Simulation summary

According to hybrid DFT (HSE06), a substitutional Ce impurity at the Hf site in monoclinic HfO₂ has a shortest Ce–O separation, defect charge 0 of 2.13 Å, a Ce displacement from the ideal lattice site, charge state 0 of 0.06 Å, a shortest Ce–O separation, defect charge -1 of 2.21 Å and a Ce displacement from the ideal lattice site, charge state -1 of 0.09 Å.